First-principles data

rev-vdW-DF2//r2SCAN+rVV10 predicts that the etch step *GeF + HF(g) → *GeF-F + H (on 1 O) (HF splitting its H-F bond) on fluorinated (110) surface of rutile GeO2, with terminal and bridging F at 5.6 and 5.6 nm⁻² respectively (1.07 nm² cell) (remark: not checked against measurements; other bonds change too; sensitive to the slab's thickness) has a reaction energy (from the separated reactants to the product) of 1.14 eV. r2SCAN gives a Cr atom occupying a B lattice site in zinc-blende boron arsenide (in its lowest form at each charge) (remark: not checked against measurements) a lowest principal value of the elastic dipole (positive if it expands the crystal) (charge -1, Fermi level at the valence band top) of 7.1 eV, a middle principal value of the elastic dipole (positive if it expands the crystal) (charge -1, Fermi level at the valence band top) of 18.2 eV and a highest principal value of the elastic dipole (positive if it expands the crystal) (charge -1, Fermi level at the valence band top) of 18.2 eV. PBEsol predicts that polar orthorhombic (Pca21) ZrO2 with Ho on 18.8% of the cation sites and compensating vacancies on 4.69% of the O sites (stress-free, one quasi-random Zr26Ho6O61 cell, single domain, axis 1 the long one and 3 along the polarization as counted from fluorite) (remark: not checked against measurements; the polar phase is strongly distorted; a more distorted form of the stress-free polar phase is lower) has an elastic constant C44 of 60 GPa, an elastic constant C55 of 53 GPa and an elastic constant C66 of 71 GPa. r2SCAN predicts that the 11 non-hydroxyl O atoms (those within 4 Å of the defect) at interstitial H (charge -1; as a hydroxyl; nearest metals Zn at 2.4 Å, Ga at 2.4 Å, Zn at 2.5 Å, Zn at 2.6 Å and Ga at 2.6 Å) in amorphous multicomponent oxide with In, Ga and Zn cations in a mole ratio of 1:3:6 (remark: not checked against measurements; a learned potential made the glass; metals trap two of the electrons, and in HSE06 such forms are almost never as stable as charge +1; includes a lasting rearrangement of the glass; without the cell's charged background, about 0.2 eV higher per unit of positive charge) has a mean initial-state O 1s binding-energy shift (relative to the same atoms without the defect) of -0.12 eV. ωB97X-D3(BJ) gives the transition state for protolytic cleavage in the gas-phase reaction of AlH(CH3)2 and (CH3)3CNH2 to form AlH((CH3)3CNH)(CH3) plus CH4 (singlet path) a magnitude of the imaginary frequency of 1534 cm-1, a Al-H distance (additional bond between the two reactants) of 1.80 Å, a Al-H Mayer bond order (additional bond between the two reactants) of 0.18 and a total Hirshfeld charge on the first reactant's atoms of -0.05 e. r2SCAN with semicore states gives an O atom (bonded to 1 In, 1 Ga and 1 Zn at 1.91 to 2.14 Å) in amorphous multicomponent oxide with In, Ga and Zn cations in a mole ratio of 2:3:1 (defect-free, quenched sample 7) (remark: such values missed their lab check; a learned potential made the glass) a quadrupole coupling C_Q of ¹⁷O of 2.96 MHz. rev-vdW-DF2 predicts that C2H2(ads) → 2 CH(ads) on CoSi2(110) with Co/Si termination (remark: this method missed its lab check) has an activation barrier from the adsorbed reactant of 1.82 eV and an energy of the transition state relative to the gas-phase reactant of -0.84 eV. r2SCAN on HSE06 geometries gives Al on Hf's site next to W on Hf's site in monoclinic HfO2 (space group P21/c) (charge 0, spin 1/2, about C1 symmetry, nucleus: O with 1 W at 1.93 Å and 2 Hf at 2.16 Å, 1.93 Å from the atom with the most spin) a net spin on the atom (in its Voronoi cell) of 0.034 electrons. PBEsol predicts that polar orthorhombic (Pca21) HfO2 with Lu on 6.25% of the cation sites and compensating vacancies on 1.56% of the O sites ((001) film at -2% biaxial strain, one quasi-random Hf30Lu2O63 cell) (remark: not checked against measurements) has a theoretical band gap (counting any defect levels) of 3.35 eV. HSE06-D3(BJ)//r2SCAN+rVV10 predicts that the reaction O-H* + ZnEt2 → O-ZnEt* + C2H6 (first ligand exchange) on Si0.5Ge0.5(100), with OH on each dimer's Si and H on its Ge, on alternate sides of the row (1.22 nm² cell) (remark: not checked against measurements; one random arrangement of the alloy) has an adsorption energy before reaction (negative if bound) of -0.85 eV, a reaction energy (from the separated reactants to the separated products) of -1.46 eV, a reaction energy (from the separated reactants to the adsorbed products, before desorption) of -1.72 eV and a desorption energy of the gaseous product of 0.26 eV. LAK on r2SCAN geometries predicts that an O atom (bonded to 4 In; 2.71 Å from the defect) at interstitial H (charge -1; as H on metal; nearest metals In at 1.9 Å, In at 2.0 Å, In at 2.8 Å, In at 3.3 Å and In at 3.6 Å) in a-In2O3 (remark: such values missed their lab check; a learned potential made the glass; usually not the lowest form at this charge; the sign means little, as η is near 1) has a quadrupole coupling C_Q of ¹⁷O of 2.55 MHz. r2SCAN+rVV10 gives the etch reaction GaF3(s) + pyridine(g) → GaF3(py)(g) (py = pyridine) of GaF3 bulk (space group R-3c) an overall reaction energy per atom removed of 1.06 eV.